Calculated properties

* CH<sub>3</sub>CH(CH<sub>2</sub>)CH<sub>3</sub> overlayer on NiAl(110) with both Al and Ni exposed, supercell area of 0.94 nm²: rev-vdW-DF2 work function at a coverage of 4.3 per nm² 4.07 eV, mean net charge per adsorbate from Bader analysis, coverage 4.3 per nm² -0.64 e, work function at a coverage of 5.3 per nm² 4.04 eV, mean net charge per adsorbate from Bader analysis, coverage 5.3 per nm² -0.63 e
* a single Pd adatom on bare WC(0001), ending in W, unreacted with the surface: PBEsol (remark: the same calculation in r2SCAN+rVV10 missed its lab check) binding energy relative to the free atom (positive = bound) 4.90 eV
* amorphous SiO2 with 4.1 OH per nm², O atom (in a molecule with no bond to the surface; bonded to C; one of 6 alike) of intact adsorbed W(CO)6, coverage 0.69 per nm²: r²SCAN+rVV10 (remark: one small patch, and a learned potential made the glass; the surface is metastable, as it has a lower form) oxygen–carbon bond length 1.14 Å, height above the topmost non-hydrogen atom of the adsorbate-free surface 3.7 Å
* clean (110) surface of RuAl, surface Al atom (bonded to 6 Ru and 4 Al, and to Cl and P of the adsorbate; level with the adsorbate-free surface's top heavy atom; one of 2 alike) beside reacted PCl3 (split into P (on Al and Ru) and 3 × Cl (on Al and Ru)), 1.00 nm⁻² coverage: r²SCAN ΔSCF on r²SCAN+rVV10 geometries (remark: its lab check passed, but had no case like this; other products may be lower) Al 2p3/2 binding energy shift relative to the substrate peak 1.12 eV, initial-state part of BE(Al 2p3/2) − BE(substrate Al 2p3/2) 1.11 eV, final-state component of the Al 2p3/2 CLS (referenced to the substrate line) 0.01 eV
* bare W(110), Mo(CO)6 adsorbed on a full inhibitor layer of benzotriazole (bound by benzotriazole → C6H5N3*; 2.0 per nm²), 1.48 nm² cell, gas at 10 Pa: transition-state theory on rev-vdW-DF2//r²SCAN+rVV10 (remark: not checked against measurements; with estimated vibrations) log10(θ) at adsorption-desorption equilibrium for the intact molecule, 250 °C, reactions ignored -10.9
* rutile SnO<sub>2</sub>, Cl diffusing interstitially, path: the lowest for long-range travel along one line, charge +1: PBEsol (remark: a rival form or path lies close; not checked against measurements) volume of migration, defined as +∂E<sub>m</sub>/∂p -0.3 Å³, ∂E<sub>m</sub>/∂ε<sub>biax</sub> in the (001) plane, tensile strain positive -99 meV/%, smallest signed change in migration barrier per unit tensile strain over all orientations, uniaxial stress along [100] -49 meV/%, largest (most positive) strain coefficient of the migration energy among orientations, under uniaxial tension along [100] 10 meV/%
* monoclinic HfO<sub>2</sub>(001) film on an amorphous SiO<sub>2</sub> substrate, O atom (bonded to 3 Hf at 2.04 to 2.09 Å; 5.9 Å into the monoclinic HfO2 from the interface) in a stack: HSE06 (remark: one small model of the interface) q<sub>IAO</sub>(O) in the ground state -0.75 e
* gaseous HfHCl3, name: trichlorohydridohafnium: PBE0-D3(BJ)//ωB97X-D3(BJ) (remark: not checked against measurements) IP_vert 11.42 eV, adiabatic ionisation energy 10.47 eV, E(neutral) − E(anion) with both at the neutral equilibrium geometry 0.60 eV, adiabatic electron affinity (AEA) 0.98 eV, negative-ion vertical detachment energy 1.93 eV
* Sc-doped InAs (F-43m, 6.25% of In sites substituted, 1.1×10²¹ cm⁻³), non-SOC calculation, ordered array of charge-neutral dopants, undoped r2SCAN+rVV10 cell parameters: LAK on r²SCAN geometries (remark: not checked against measurements) scattering potential of the dopant for conduction electrons (product of cell volume and r.m.s. matrix element, wave vector change 1.03 Å⁻¹, 1.19 eV from the band edge) 91 eV Å³
* cyclo[CCH(O)CH<sub>2</sub>CHCHCH] surface species on ruthenium (10-11): rev-vdW-DF2 (remark: this method missed its lab check) formation energy referenced to gas-phase H<sub>2</sub>O, CH<sub>4</sub> and H<sub>2</sub> 4.68 eV
* reactant complex of the gas-phase reaction RuCp2 + C6H5OH → Ru(OC6H5)Cp + CpH, singlet; second reactant: a molecular model of a phenolic hydroxyl; surface modeled: an oxidised carbon mask, or a resist: ωB97X-D3(BJ) scissile Ru–C bond distance 2.16 Å, Mayer bond order of the reaction's scissile Ru–C bond 2.49, scissile H–O bond distance 0.97 Å, Mayer bond order of the reaction's scissile H–O bond 0.91, distance between the Ru and O atoms that become bonded in the reaction 3.58 Å, Ru-O Mayer bond order (bond formed by the reaction) 0.00
* the aqueous cleavage of the Zn-O bond of Zn(OH)(H2O)2-OZn(OH)(H2O)2 (a cluster model of an oxide of In, Ga, Zn or Sn, such as IGZO or ITO) by NH2OH (by its O), 3 further explicit waters, etchant at 1 mol/L, a path on which the metal first binds the new group: B3LYP-D4/C-PCM (remark: this method missed its lab check; the metal has fewer neighbors than in many solids, so may react far more easily than its film; the metal may hold too few waters; ωB97M-V's barriers on metals are below measured ones; forms with a further bridge, which can be much lower, were left out) increase in Gibbs energy at 25 °C across the pair of points setting the barrier in ωB97M-V 47.0 kJ mol⁻¹
* threefold-coordinated (sp²) amorphous BN, reaction B-N + NH3 → B-NH2 + H-N of one molecule with one B-N bond, single typical site: bond length 1.5 Å, B under attack with 3 N neighbors, departing N with 3 B neighbors and angles to the bond of 114° and 115°: PBE0-D3(BJ) on r²SCAN+rVV10 geometries (remark: barely checked against measurements; the glass is a bond-switching model; other bonds change too; probably about 0.2 eV too low, to judge by coupled cluster on molecules; the highest of 2 saddles; includes the molecule's move from another atom, where it may react more easily) activation energy relative to the molecule's lowest-energy state next to the bond 1.71 eV
* amorphous mixed oxide of indium, gallium and zinc in the atomic proportions 2:2:1, Zn atom (bonded to 4 O; 3.28 Å from the defect) at interstitial H (charge -1; as H on metal; nearest metals In at 1.8 Å, Ga at 1.9 Å, Zn at 3.3 Å, In at 3.4 Å and In at 3.4 Å): r2SCAN (remark: such values missed their lab check; a learned potential made the glass; usually not the lowest form at this charge; includes a lasting rearrangement of the glass; the sign means little, as η is near 1) ⁶⁷Zn quadrupole coupling C_Q (eQV_zz/h) 21.4 MHz, quadrupole asymmetry parameter η 0.98
* decomposition of adsorbed SiCl<sub>3</sub>N(C(CH<sub>3</sub>)(NCH<sub>3</sub>))(CH<sub>3</sub>) to adsorbed Me-amd and SiCl<sub>3</sub> on Ni-terminated δ-phase Ni<sub>2</sub>Si(100) (lattice parameters b < a < c), Me-amd: N,N'-dimethylacetamidinate: r²SCAN+rVV10//rev-vdW-DF2 (remark: the same calculation in rev-vdW-DF2 missed its lab check; a lower, chelated state may have been missed; DFT didn't follow the whole path; further bonds break past the saddle) activation energy from the adsorbed reactant 0.36 eV
* zinc-blende InP in F-43m, no. 216, Au-on-In substitution (Au<sub>In</sub>), q = -2: r2SCAN on-site IFC of Au (isotropic) 4.0 eV/Å²
* clean InN (10-10), reaction B(C2H5)3(g) → B(C2H5)2* + C2H5* (dissociative adsorption; B(C2H5)2 goes to the N atom and C2H5 to the In atom) at two bonded surface atoms (bare In and bare N), 1.61 nm² supercell: rev-vdW-DF2//r²SCAN+rVV10 (remark: not checked against measurements) E<sub>ads</sub> before reaction (negative = bound) -1.58 eV, reaction energy from separated reactants to product -2.59 eV
* pair of neutral C and Nb atoms in vacuum, lowest-energy electronic solution found, vs. two non-interacting atoms: scalar-relativistic PBE0 (remark: not checked against measurements) pair potential V(r) at r = 0.125 Å 11343.8 eV, pair potential V(r) at r = 0.15 Å 8189.4 eV, pair potential V(r) at r = 0.2 Å 4792.5 eV, pair potential V(r) at r = 0.25 Å 3101.8 eV, pair potential V(r) at r = 0.3 Å 2065.0 eV, pair potential V(r) at r = 0.35 Å 1410.0 eV
* a free-standing (001) film of 6 cation layers cut from β (C2/m) Ga2O3, indexed on a 12.2 × 3.0 × 5.8 Å cell, in-plane lattice relaxed, with areas as cut, bare: r²SCAN+rVV10 (remark: not checked against measurements) effective coordination number (ECoN) of cation layer 1, counted from the surface (average of the two surfaces) 4.1, effective coordination number (ECoN) of cation layer 2, counted from the surface (average of the two surfaces) 4.9, effective coordination number (ECoN) of cation layer 3, counted from the surface (average of the two surfaces) 4.9
* amorphous Si<sub>3</sub>N<sub>4</sub> with surface densities of 4.3 NH<sub>2</sub> and 4.3 NH per nm², reaction N-H* + Si3H8 → N-SiH(SiH3)2* + H2, 1.16 nm² supercell, gas pressure 10 Pa: transition-state theory on HSE06-D3(BJ)//r²SCAN+rVV10 (remark: r2SCAN+rVV10 missed its lab check on sticking probabilities; a higher saddle may lie on the way; a lower path may exist; its edge-sharing tetrahedra may be unusually reactive; one patch of a glass that a learned potential made; the slab has a lower form; with estimated vibrations) lg(k/s⁻¹) for the reaction starting from the adsorbed state, 250 °C -1.3
* gas-phase dissociative ionization e⁻ + SeH(NMe2) → SeH⁺ + NMe2 + 2 e⁻: PBE0-D3(BJ)//ωB97X-D3(BJ) (remark: not checked against measurements) thermochemical threshold E<sub>th</sub>(0 K) 11.73 eV
* one Hf atom on suspended single-layer 1H-MoSe<sub>2</sub> with a vacancy cluster of one Mo plus three nearest-neighbour Se atoms, cut from the top face: rev-vdW-DF2 on r²SCAN+rVV10 geometries (remark: the same calculation in r2SCAN+rVV10 missed its lab check) maximum binding energy over all sites, relative to the free atom (positive = bound) 8.00 eV, energy of the lowest-energy site referenced to the adatom on the pristine sheet -5.90 eV
* alpha-GaN, Fe interstitial defect (Fe<sub>i</sub>), charge +1, spin 3/2, about C3v symmetry, nucleus: N with 4 Ga at 1.94 to 2.09 Å and 1 Fe at 2.11 Å, 2.11 Å from the atom with the most spin, mean of 3 alike: HSE06 atomic p spin population ρ<sub>p</sub> (PAW sphere) 0.013 electrons
* 4H-SiC, As–vacancy complex (As<sub>Si</sub>–v<sub>C</sub>), 4H polytype, charge +2, spin 1/2, on the hexagonal site of C and the hexagonal site of Si, about C3v symmetry, nucleus: Si with 3 C at 1.84 to 1.85 Å, 3.18 Å from the atom with the most spin, mean of 3 alike: HSE06 site spin magnetisation (Voronoi-cell integration) 0.118 electrons, atomic s spin population ρ<sub>s</sub> (PAW sphere) 0.006 electrons, atomic p spin population ρ<sub>p</sub> (PAW sphere) 0.035 electrons, d-orbital spin population in the atom's PAW sphere 0.003 electrons